Formula  Space group  Case  Functional  out-of-plane (c-axis) ρλ product [10⁻¹⁶ Ω m²]
YPdAlSi2  I-4m2  -  r2SCAN meta-GGA  18.93
LaRuIrB2  I-4m2  -  r2SCAN meta-GGA  33.83
SrYSi  I4/mmm  on the lattice of SrYGa  DFT (PBEsol)  30.59
SrLa2YRu  P4/mmm  -  r2SCAN meta-GGA  27.02
Ti2TaRh3  P4/mmm  -  DFT (PBEsol)  7.584
CuLa2N2  I4/mmm  -  r2SCAN meta-GGA  23.84
Pd5Sn  R32  -  r2SCAN meta-GGA  18.35
LaSc2InN  P4/mmm  -  r2SCAN meta-GGA  23.96